DFT results

We ran PBEsol on GaFeMo (No. 107) (remark: doubtful) and found that its electronic density of states near the Fermi level (within about 0.2 eV) is 0.736 states/eV per atom, its mean Fermi speed is 3.015 10⁵ m/s, its Voigt–Reuss–Hill shear modulus is 100.0 GPa, its isotropic Young's modulus in the Voigt–Reuss–Hill (VRH) scheme is 261.6 GPa, its stiffness matrix element C11 is 342.6 GPa and its stiffness matrix element C12 is 142.9 GPa.